double perovskite Sr₂AlNbO₆, palladium-on-niobium substitution, 1 out of 4 / AM05 (remark: doubtful: the moment doesn't fit the electron count, so bands are partly filled on this k-mesh) / theoretical maximum gap around the Fermi energy 1.864 eV / theoretical gap between the highest occupied and lowest unoccupied levels 0.000 eV
wurtzite-derived BeSiN₂ / r2SCAN0 / theoretical maximum gap around the Fermi energy 7.661 eV / theoretical gap between the highest occupied and lowest unoccupied levels 7.661 eV